First-principles data

Within r2SCAN+D3(BJ), a sheet of WS3 (P4/ncc) (1 layer) is found to have an ionization potential of 5.96 eV.